Calculated properties

crystal & symmetry & functional & result \\
\hline
FeRuP8 & C2 & r2SCAN & net magnetic moment μ 0.00 μB/atom \\
SbSeS & R3m & PBEsol & E_form -0.15 eV atom⁻¹ \\